Simulation summary

[DFT-PBEsol] Pt8Al, film with its surfaces parallel to the (100) planes, ~8 Å thick ({110} of the parent cubic lattice): D(E) averaged from about 0.2 eV below to about 0.2 eV above E_F = 1.239 states/eV per atom
[r²SCAN+SOC] Ti3WRu2 in P4/mmm, (110) surface, 6.5 Å film: D(E) averaged from about 0.2 eV below to about 0.2 eV above E_F = 1.124 states/eV per atom
[DFT-PBEsol] IrPt2B2(001) surface in C2/m, monoclinic, film 10.8 angstroms in thickness: D(E) averaged from about 0.2 eV below to about 0.2 eV above E_F = 0.368 states/eV per atom
[BLYP] RhPdZnGa, film with its surfaces parallel to the (110) planes, thickness ~8 Å, Sn replacing the outermost Ga atoms: D(E) averaged from about 0.2 eV below to about 0.2 eV above E_F = 0.296 states/eV per atom
[DFT-PBEsol] YAuIn(10-10) surface in P-62m, hexagonal, film 6.6 angstroms in thickness (remark: doubtful): D(E) averaged from about 0.2 eV below to about 0.2 eV above E_F = 1.108 states/eV per atom
[r²SCAN+rVV10] ZrTiGeSi3 in C2: D(E) averaged from about 0.2 eV below to about 0.2 eV above E_F = 0.336 states/eV per atom
[DFT-PBEsol] Zr2S3(11-20) surface in R-3, rhombohedral, film 12.3 angstroms in thickness: D(E) averaged from about 0.2 eV below to about 0.2 eV above E_F = 0.381 states/eV per atom
[LDA (VWN)] HfAgZn in I4mm, tetragonal: D(E) averaged from about 0.2 eV below to about 0.2 eV above E_F = 0.807 states/eV per atom, average Fermi velocity = 4.493 10⁵ m/s
[mBEEF] NbFeNiGa(100) surface in I-4m2, tetragonal, film 3.8 angstroms in thickness: D(E) averaged from about 0.2 eV below to about 0.2 eV above E_F = 0.695 states/eV per atom
[DFT (LDA)] Cr2ZrS4(001) surface in C2/m, monoclinic, film 16.2 angstroms in thickness: D(E) averaged from about 0.2 eV below to about 0.2 eV above E_F = 0.540 states/eV per atom, spin polarization near E_F = 26.60 %, largest atomic spin magnetic moment = 2.893 μB
[HSE12s] SrAu2Ge2(110) surface in P4/nmm, tetragonal, film 6.7 angstroms in thickness: D(E) averaged from about 0.2 eV below to about 0.2 eV above E_F = 0.515 states/eV per atom
[DFT-r2SCAN] Zr3IrNi2Zn3(10-10) surface in P-62m, hexagonal, film 12.2 angstroms in thickness: D(E) averaged from about 0.2 eV below to about 0.2 eV above E_F = 0.707 states/eV per atom
[DFT-r2SCAN] Ba2Cu3BiO6(101) surface in P4/mmm, tetragonal, film 3.7 angstroms in thickness: D(E) averaged from about 0.2 eV below to about 0.2 eV above E_F = 1.203 states/eV per atom
[DFT-PBEsol] Rh5Sn(010) surface in C2/m, monoclinic, film 3.9 angstroms in thickness: D(E) averaged from about 0.2 eV below to about 0.2 eV above E_F = 2.027 states/eV per atom
[MS1] BaIrCu in C2/m, monoclinic: D(E) averaged from about 0.2 eV below to about 0.2 eV above E_F = 0.415 states/eV per atom
[DFT-r2SCAN] Fe4Rh5Zn(110) surface in P4/mmm, tetragonal, film 8.4 angstroms in thickness: D(E) averaged from about 0.2 eV below to about 0.2 eV above E_F = 0.438 states/eV per atom, spin polarization near E_F = -43.69 %, largest atomic spin magnetic moment = 3.488 μB
[r²SCAN+rVV10] Fe2Si in P-62m: D(E) averaged from about 0.2 eV below to about 0.2 eV above E_F = 0.393 states/eV per atom, spin polarization near E_F = -66.46 %, largest atomic spin magnetic moment = 2.580 μB
[DFT-r2SCAN] Ti2RuNi2Al5(110) surface in P4/mmm, tetragonal, film 8.2 angstroms in thickness: D(E) averaged from about 0.2 eV below to about 0.2 eV above E_F = 0.581 states/eV per atom
[DFT-r2SCAN] Sc4Pt2CuZn in R-3m, (11-20) surface, 9.2 Å film: D(E) averaged from about 0.2 eV below to about 0.2 eV above E_F = 0.796 states/eV per atom
[DFT-HSE06] CoAgCu(100) surface in C2/m, monoclinic, film 11.9 angstroms in thickness: D(E) averaged from about 0.2 eV below to about 0.2 eV above E_F = 0.255 states/eV per atom, spin polarization near E_F = -19.39 %
[optB88-vdW] LaPdNiGe2 in P4/nmm, tetragonal: D(E) averaged from about 0.2 eV below to about 0.2 eV above E_F = 0.609 states/eV per atom
[optB88-vdW] PdNb2Te6 in C2/m, monoclinic: D(E) averaged from about 0.2 eV below to about 0.2 eV above E_F = 0.304 states/eV per atom
[DFT-PBEsol] LaIr2GaGe(100) surface in P4/nmm, tetragonal, film 6.3 angstroms in thickness: D(E) averaged from about 0.2 eV below to about 0.2 eV above E_F = 0.566 states/eV per atom
[DFT-PBEsol] MgY2Ag in P4/mmm, tetragonal: D(E) averaged from about 0.2 eV below to about 0.2 eV above E_F = 1.000 states/eV per atom, average Fermi velocity = 2.630 10⁵ m/s, Hill shear modulus = 28.17 GPa, VRH Young's modulus = 72.13 GPa, C11 = 84.41 GPa, C12 = 48.70 GPa
[DFT-PBEsol] Pt2SnBi in P-6m2, (11-20) surface, 8.5 Å film (remark: doubtful): D(E) averaged from about 0.2 eV below to about 0.2 eV above E_F = 0.529 states/eV per atom
[DFT-r2SCAN] Nb2CP(11-20) surface in P63/mmc, hexagonal, film 8.2 angstroms in thickness: D(E) averaged from about 0.2 eV below to about 0.2 eV above E_F = 0.590 states/eV per atom
[DFT-r2SCAN] CaY3Zr2N6(100) surface in C2/m, monoclinic, film 7.1 angstroms in thickness: D(E) averaged from about 0.2 eV below to about 0.2 eV above E_F = 0.166 states/eV per atom
[DFT-PBEsol] Ru2NiCuAl4(100) surface in I4mm, tetragonal, film 4.0 angstroms in thickness: D(E) averaged from about 0.2 eV below to about 0.2 eV above E_F = 0.747 states/eV per atom
[DFT-r2SCAN] TaSn3S8 in C2/m, monoclinic, ultrathin sheet, 2 ML: D(E) averaged from about 0.2 eV below to about 0.2 eV above E_F = 0.142 states/eV per atom
[DFT-PBEsol] Sc2Co3Si(10-10) surface in P63/mmc, hexagonal, film 8.6 angstroms in thickness: D(E) averaged from about 0.2 eV below to about 0.2 eV above E_F = 0.995 states/eV per atom, spin polarization near E_F = 0.46 %, largest atomic spin magnetic moment = 0.668 μB
[DFT-r2SCAN] TaRu3Al2 in P4/mmm: D(E) averaged from about 0.2 eV below to about 0.2 eV above E_F = 0.325 states/eV per atom
[vdW-DF3-opt2] BaPdGe3, film with its surfaces parallel to the (100) planes, thickness ~9 Å, Pt replacing the outermost Pd atoms (remark: doubtful): D(E) averaged from about 0.2 eV below to about 0.2 eV above E_F = 0.415 states/eV per atom